DFT results

| crystal | symmetry | theory | result |
|---|---|---|---|
| Ca$_3$La$_2$Y$_2$ | Cmmm | r2SCAN | nearest-neighbour spacing d(La–La) 3.29 Å; first-neighbor distance r(Ca–La) 3.59 Å; nearest-neighbour spacing d(Ca–Ca) 3.70 Å; nearest-neighbour spacing d(Y–Y) 3.70 Å |
| Ti$_6$Ir$_5$Pd | C2/m | r2SCAN | shear modulus G 87.2 GPa; elastic modulus 232 GPa; Poisson's ratio 0.33; ρ 12.6 g/cm^3; bulk modulus (K) 228 GPa; universal anisotropic index 0.26 |
| Sc$_2$AgAu | Fm$\bar{3}$m | r2SCAN | unscreened free-electron (Drude) plasma energy 4.78 eV; ħω of the lowest plasmon 11.24 eV; localized surface plasmon resonance quality factor −ε$_1$/ε$_2$ at 633 nm 0.42; solar absorptivity of the opaque material 42 %; luminous transmittance T$_{lum}$ for a 10 nm thin film 58 %; mean ε2 over 800–2500 nm (interband only, no Drude term) 16 |
| La$_2$MoO$_6$ | I$\bar{4}$2m | r2SCAN | energy separation ΔE to the next valence band 0.04 eV |